| Crystal | System | Theory | Remark | Result |
|---|---|---|---|---|
| pristine Si(100) in the p(2×2) asymmetric-dimer structure | one impact of a neutral 25 eV Ar atom, incident at 75° from the normal, on a line that passes 1.56 Å from Si at the top and 1.55 Å from Si 0.7 Å below the top, slab at 0 K | r²SCAN molecular dynamics | one trajectory, not a mean | maximum depth d$_{max}$ of Ar below the topmost host atom (negative above it) -1.59 Å; r$_{min}$(projectile–Si) over the trajectory 1.93 Å; maximum Si recoil energy in the slab 2.42 eV |
| reaction 5 AlH3(N(CH3)3)(g) + Ni(CH2CHCH2)2(g) → NiAl3(s) + 2 AlH2(CH2CHCH2)(g) + 5 N(CH3)3(g) + 11/2 H2(g) | - | CCSD(T) with measured sublimation enthalpies and rev-vdW-DF2's formation energy of the solid | - | Δ$_r$H(298 K) 0.10 eV |
| bare Cu(111) surface | Br atom (bonded to 3 Cu of the surface; one of 3 alike) of reacted SbBr3 (split into Sb (on Cu) and 3 × Br (on Cu)), adsorbed at an areal density of 1.14/nm² | RPBE ΔSCF on r²SCAN+rVV10 geometries | not checked against measurements; other products may be lower | BE(Br 3d5/2) + Φ(adsorbate-free surface) − BE(Br 3d5/2, Br bonded to Sb in SbBr$_3$ gas) -2.38 eV |
| (101) surface of α-cristobalite SiO$_2$ with a single-silanol density of 4.9 nm⁻² | C atom (in C10H10LaO3; bonded to H and 2 C; C-C 1.38 to 1.42 Å) of the adsorbed product of the step O-La(C5H5)2* + O3 → O-La(C5H5)(C5H5O3)* (earlier: LaCp3 binds at O-H and loses Cp as CpH), adsorbed at an areal density of 0.61/nm² | r²SCAN on r²SCAN+rVV10 geometries | the product may have lower forms; less sure, as electrons probably drifted into a level that the hole pulls down | final-state Bader charge of C, including the core-hole charge -1.20 e; increase in the adsorbate's Bader electron population with the core hole (an overestimate of the charge transfer) 0.13 |
| P atom occupying an Ru site in amorphous Ru$_{80}$P$_{20}$ | average over sites | PBEsol on r²SCAN geometries | not checked against measurements; a learned potential made the glass; some hops end in hardly any well; sites were chosen for an easy hop of the host's atom | ΔE‡ for the hop into a neighboring Ru vacancy 0.52 eV |
| amorphous In-Zn oxide (In:Zn = 1:1) | Zn atom (bonded to 4 O; 3.72 Å from the defect) at an O vacancy holding two H (charge +2; as one H on metal and a hydroxyl; the missing O was bonded to 3 In and 1 Zn; nearest metals Zn at 1.8 Å, In at 2.2 Å, In at 2.3 Å, In at 2.8 Å and In at 3.0 Å) | HSE06 on r²SCAN geometries | such values missed their lab check; a learned potential made the glass | nuclear quadrupole coupling constant C_Q of ⁶⁷Zn -27.0 MHz |
| amorphous In-Ga oxide (In:Ga = 1:5) | Ga atom (bonded to 4 O; 3.95 Å from the defect) at an O vacancy (charge +2; the missing O was bonded to 3 Ga; nearest metals Ga at 2.0 Å, Ga at 2.0 Å, Ga at 2.3 Å, Ga at 2.8 Å and Ga at 3.0 Å) | LAK on r²SCAN geometries | such values missed their lab check; a learned potential made the glass | ⁷¹Ga NMR quadrupolar coupling parameter C_Q 15.7 MHz |
| gaseous SnCl2(OH)2 | name: dichlorodihydroxotin | binary-encounter-Bethe (BEB) theory on G0W0 levels//ωB97X-D3(BJ) | not checked against measurements | total electron impact ionisation cross-section at 15 eV 1.30 Å²; total electron impact ionisation cross-section at 20 eV 4.34 Å²; total electron impact ionisation cross-section at 30 eV 8.72 Å²; total electron impact ionisation cross-section at 50 eV 12.5 Å²; total electron impact ionisation cross-section at 70 eV 13.4 Å²; total electron impact ionisation cross-section at 100 eV 13.2 Å² |